Within r2SCAN+rVV10, Pb2CaWO6 [I4/m] is found to have a hole mass (harmonic mean over directions) of 0.746 m_e and a highest zone-centre vibration of the computed cell of 827.8 cm⁻¹.
Pb substituting for Ga in GaN (1 in 18) was studied in PBEsol, where its substitution energy equals 4.24 eV.
P substituting for As in Ca2AsH [P4/mmm] (1 in 8) was studied in PBEsol, where its lattice constant a equals 4.693 Å, its lattice constant c equals 3.828 Å, its mean distance from the doped site to its 8 nearest neighbours equals 2.999 Å and its change in volume per atom equals -0.709 %.
A (110)-oriented surface of Si-III (11.8 Å film, hydrogen-capped) was studied in RPBE, where its ionization potential equals 4.31 eV.
A neutral N vacancy (site 1 of 2) in Hf5CN4 [R-3m] (30-atom cell, from the pure elements) was studied in LDA, where its formation energy equals 3.97 eV.
WGeSi [I4mm] was studied in PET-OMat-S (machine-learned potential), where its formation energy equals -0.09 eV/atom.
Within r2SCAN, the (10-10) surface of Al5GaN6 [P31m] (14.1 Å film) is found to have an electron affinity of 2.51 eV.
A (001) slab of ZrO2 (about 14 Å thick) was studied in PBE, where its electron affinity equals 2.82 eV.